Simulation summary

crystal & symmetry & system & functional & remark & result \\
\hline
Mn$_{3}$Sn & P6$_{3}$/mmc & (0001) surface plane, 4.2 Å thick layer & DFT-PBE & - & electronic density of states near the Fermi level (within about 0.2 eV) 1.194 states/eV per atom; near-E$_{F}$ spin polarization 1.28 %; maximum spin magnetic moment on a single atom 3.241 μB \\
Ti & - & (10-10) film, about 13 Å thick & WC & - & electronic density of states near the Fermi level (within about 0.2 eV) 1.246 states/eV per atom \\
PtCuAl$_{4}$ & R-3m & (11-20) surface plane, 6.2 Å thick layer & r2SCAN+SOC & doubtful & electronic density of states near the Fermi level (within about 0.2 eV) 0.394 states/eV per atom \\
Rh & - & (111)-oriented film, ≈11 Å thick, Rh → Ni substitution at the outermost Rh sites & DFT-PBEsol & - & electronic density of states near the Fermi level (within about 0.2 eV) 1.802 states/eV per atom; near-E$_{F}$ spin polarization -24.55 %; maximum spin magnetic moment on a single atom 0.582 μB \\
orthorhombic PdSi & - & (010) surface plane, 5.2 Å thick layer & DFT-r2SCAN & - & electronic density of states near the Fermi level (within about 0.2 eV) 0.387 states/eV per atom \\
hexagonal Pd$_{2}$Si & - & (10-10) surface plane, 11.1 Å thick layer & DFT-r2SCAN & - & electronic density of states near the Fermi level (within about 0.2 eV) 0.237 states/eV per atom \\
RuCoPtNi & P4mm & (110) surface plane, 3.7 Å thick layer & DFT-r2SCAN & - & electronic density of states near the Fermi level (within about 0.2 eV) 1.230 states/eV per atom; near-E$_{F}$ spin polarization -12.99 %; maximum spin magnetic moment on a single atom 2.103 μB \\
ordered TaGa$_{0.5}$Al$_{0.5}$ & Pmmm & - & DFT-PBE & - & electronic density of states near the Fermi level (within about 0.2 eV) 0.386 states/eV per atom; mean Fermi velocity ⟨v$_{F}$⟩ 5.721 10⁵ m/s \\
GaSb & I-4m2 & - & DFT-PBEsol & - & electronic density of states near the Fermi level (within about 0.2 eV) 0.396 states/eV per atom; mean Fermi velocity ⟨v$_{F}$⟩ 12.05 10⁵ m/s \\
RuFe$_{2}$Ni$_{3}$ & P4/mmm & - & DFT-PBEsol & - & electronic density of states near the Fermi level (within about 0.2 eV) 0.937 states/eV per atom; near-E$_{F}$ spin polarization -17.35 %; maximum spin magnetic moment on a single atom 2.648 μB \\
MoNi & - & (110)-oriented film, t$_{film}$ ≈ 11 Å, surface ∥ parent {100}_cubic & DFT-PBEsol & - & electronic density of states near the Fermi level (within about 0.2 eV) 1.020 states/eV per atom \\
CsCl-type ScRu & - & - & optB86b-vdW & - & electronic density of states near the Fermi level (within about 0.2 eV) 0.949 states/eV per atom; mean Fermi velocity ⟨v$_{F}$⟩ 5.047 10⁵ m/s \\
HfZrC2 & R-3m & (11-20) surface, 9.9 Å film & DFT-PBE & - & electronic density of states near the Fermi level (within about 0.2 eV) 0.318 states/eV per atom \\
ordered Hf$_{0.5}$Ti$_{0.5}$Ge & Amm2 & (010) surface plane, 7.6 Å thick layer & DFT-PBEsol & - & electronic density of states near the Fermi level (within about 0.2 eV) 0.769 states/eV per atom \\
RhCo & R-3m & (10-11) surface plane, 4.5 Å thick layer & DFT-PBE & - & electronic density of states near the Fermi level (within about 0.2 eV) 1.290 states/eV per atom; near-E$_{F}$ spin polarization -17.02 %; maximum spin magnetic moment on a single atom 1.847 μB \\
beta1-NiZn & - & - & DFT-PBE & - & electronic density of states near the Fermi level (within about 0.2 eV) 0.296 states/eV per atom \\